Simulation summary

Formula; System; Theory; Remark; Log10 of the zero-point-corrected forward rate per second (at 125 °C); Log10 of the zero-point-corrected forward rate per second (at 400 °C)
an O vacancy near the interface of amorphous ZrO2 on amorphous Al2O3; 0.9 Å into the amorphous Al2O3 from interface 1, total charge +1, reaction: H in the O vacancy → the vacancy + H on a nearby anion; r²SCAN + transition-state theory with a kT/h prefactor; "one path at one site in one model; not checked against measurements"; -26.2; -10.0